We ran r2SCAN+rVV10 on Pnma Sr3GeO(010) on C2/c Nb2O5(111) and found that its work of separation (WoS) is 1.91 J/m², its d_min (film–substrate) is 1.83 angstrom and its dipole potential step across the interface is -1.79 eV.
We ran r2SCAN+rVV10 on orthorhombic Ti3N2 in Immm and found that its formation energy per atom is -1.73 eV per atom.
We ran r2SCAN+rVV10 with HSE06 band edges on monolayer MoSSe (S side down) on IrO2(110) (remark: this method failed a lab check: a barrier's change between two contacts, against spectra) and found that its Schottky barrier to the conduction band is 1.17 eV and its Schottky barrier to the valence band is 0.780 eV.
When LaScO3/SrSnO3 on PbHfO3(001) is calculated with a dielectric-dependent hybrid + SOC (remark: this method failed a lab check: barrier for electrons), the conduction band step from LaScO3 to SrSnO3 is -2.63 eV.
We ran r2SCAN on Be5Zn7AsP7 in P-4m2 and found that its volume is 16.3 A^3/atom.
We ran r2SCAN+rVV10 on Ba3V2O8(01-12) with a ZnSe(110) overlayer and found that its work of separation (WoS) is 0.853 J/m², its d_min (film–substrate) is 2.02 angstrom and its dipole potential step across the interface is 1.97 eV.
We ran r2SCAN+rVV10 with HSE06 band edges on the LiI(100)/Ba3P4(110) heterointerface and found that its valence band step from Ba3P4 to LiI is -2.20 eV and its conduction band step from Ba3P4 to LiI is 1.69 eV.
We ran r2SCAN+rVV10 with HSE06 band edges on Ru(0001) on a TiO2(101) (P42/mnm) substrate (remark: this method failed a lab check: a barrier's change between two metals on one substrate) and found that its Schottky barrier to the conduction band is 0.903 eV and its Schottky barrier to the valence band is 2.47 eV. In the lab, Ru on TiO2 (rutile) shows a Schottky barrier for electrons of 0 eV (n-type, in hydrogen atmosphere).
When ScTaO4(010) with a CaSO4(010) overlayer, lattice match 2 is calculated with r2SCAN+rVV10, the work of separation (WoS) is 0.818 J/m², the d_min (film–substrate) is 2.30 angstrom and the dipole potential step across the interface is -0.572 eV.
We ran r2SCAN+rVV10 with HSE06 band edges on the PbF2(111)/Cs2PtCl6(111) heterointerface and found that its valence band step from Cs2PtCl6 to PbF2 is 0.150 eV and its conduction band step from Cs2PtCl6 to PbF2 is 2.42 eV.
We ran HSE06 + SOC on a Ga0.625In0.375As/GaP0.625As0.375 heterostructure grown on In0.125Ga0.875As(001) and found that its conduction band step from Ga0.625In0.375As to GaP0.625As0.375 is 0.517 eV, its valence band step from GaP0.625As0.375 to Ga0.625In0.375As is 0.211 eV, its computed energy gap of Ga0.625In0.375As is 0.792 eV and its computed energy gap of GaP0.625As0.375 is 1.52 eV.
When the AuGa2/BP(001) contact is calculated with r2SCAN, the interface energy is 0.988 J/m².
We ran r2SCAN on hexagonal ScNi6In6 in P6/mmm and found that its formation energy per atom is -0.23 eV per atom.
When K3Sb(0001) with a CaAg(010) overlayer, lattice match 4 is calculated with r2SCAN+rVV10 (remark: this method failed a lab check: work of separation), the work of separation (WoS) is 0.397 J/m².
We ran r2SCAN+rVV10 with HSE06 band edges on the Ag2O3(010)/GdTaO4(001) heterointerface (remark: 4f levels left out) and found that its valence band step from GdTaO4 to Ag2O3 is 0.419 eV and its conduction band step from GdTaO4 to Ag2O3 is -3.48 eV.
We ran r2SCAN+rVV10 on Mg(0001)/single-layer WSe2 and found that its ideal work of separation (unrelaxed) is 0.335 J/m², its interlayer spacing at the contact is 3.15 angstrom, its contact work function is 3.94 eV and its vacuum level change (sheet-covered minus bare surface) is 0.202 eV.